Calculations on Na3PS3 (R3m) with DD-r2SCANH yield a calculated E_g^dir of 4.537 eV.

Calculations on MgCd2Zn3O6 (P3m1) with MACE-MPA-0 (machine-learned potential) yield a B_0 of 106 GPa.

Calculations on CdSe (R3m) (on the lattice of CdS) with r2SCAN+D4 yield an orientationally averaged electronic relative permittivity ε_r,∞ of 6.316 and a n_avg (long-wavelength limit, mean over directions) of 2.513. Experiment gives unstrained CdSe (hexagonal, 6mm, P63mc) a refractive index of 2.54 (at 1150 nm, uniaxial). Experiment gives unstrained CdSe (phase not stated) an electronic permittivity of 6.2 (optical frequency).

With LDA, we obtain for InAl4Sb3As2 (I-4m2, #119) a calculated E_g^dir of 0.911 eV.

Calculations on RbAlPH (P63mc) (+3% biaxial strain in the (0001) plane) with GGA-PBEsol yield a cell volume per atom of 22.2 Å3/atom.

With PBEsol+D3, we obtain for KSnFI2 (P21/m, #11) ((001) biaxial strain, ε = +1.5%) a calculated E_g of 2.46 eV.

Calculations on the Zr-Ti-Li-In compound ZrTiLiIn (P4mm, #99) with HSE06 yield a calculated E_g of 0.00 eV.

Calculations on CaPd2Sn (R-3m) with GGA-PBEsol yield a C13 of 23.65 GPa, a C33 of 32.16 GPa, a C44 of 25.13 GPa, an intraband plasma frequency ω_p (isotropic average) of 6.312 eV, an ω_p (basal plane) of 6.840 eV and a free-carrier plasma energy in the c direction of 5.095 eV.